First-principles data

Q: What does r2SCAN give for V40SiC16 (No. 1) (no spin)?
A: The density is 6.17 g/cm³, the cohesive energy is 5.93 eV/atom and the states at Fermi level is 0.513 per eV per atom.

Q: What does r2SCAN give for HfCrSi (No. 62)?
A: The density is 9.05 g/cm³, the energy above competing phases is -28 meV/atom, the cohesive energy is 5.46 eV/atom and the states at Fermi level is 0.53 per eV per atom.

Q: What does r2SCAN give for RuIr2 (Immm)?
A: The density is 19.25 g/cm³, the energy above competing phases is 7 meV/atom, the cohesive energy is 6.89 eV/atom and the states at Fermi level is 0.88 per eV per atom.

Q: What does r2SCAN+U give for Ti2GeO6 (Ibam)?
A: The density is 2.79 g/cm³ and the energy above competing phases is 130 meV/atom.

Task: estimate the r2SCAN+rVV10 result for NbPdTe2 (No. 14).
Answer: density 7.69 g/cm³, energy above competing phases 26 meV/atom, cohesive energy 4.54 eV/atom and states at Fermi level 0.35 per eV per atom

Task: estimate the r2SCAN result for ScPd4Cd3 (No. 139).
Answer: density 9.88 g/cm³, energy above competing phases -7 meV/atom, cohesive energy 3.57 eV/atom and states at Fermi level 0.28 per eV per atom

Q: What does r2SCAN+rVV10 give for Rb2GeSe3 (No. 12)?
A: The density is 3.96 g/cm³, the energy above competing phases is -24 meV/atom and the cohesive energy is 3.33 eV/atom.

Q: What does r2SCAN give for PuSn2 (No. 141)?
A: The density is 10.16 g/cm³, the energy above competing phases is 10 meV/atom, the cohesive energy is 3.74 eV/atom and the states at Fermi level is 0.95 per eV per atom.

Task: estimate the r2SCAN result for CaLa12Ni6 (No. 204).
Answer: density 6.07 g/cm³, energy above competing phases 22 meV/atom, cohesive energy 4.24 eV/atom and states at Fermi level 1.33 per eV per atom

Task: estimate the r2SCAN result for Ca2BiVO6 (No. 36).
Answer: density 4.93 g/cm³, energy above competing phases -40 meV/atom and cohesive energy 5.52 eV/atom

Task: estimate the r2SCAN+rVV10 result for CsCl-type CaHg (Pm-3m).
Answer: density 7.71 g/cm³, cohesive energy 2.09 eV/atom and states at Fermi level 0.535 per eV per atom

Task: estimate the r2SCAN result for K2Cu2ZrS4 (No. 12).
Answer: density 3.79 g/cm³, energy above competing phases -10 meV/atom and cohesive energy 4.29 eV/atom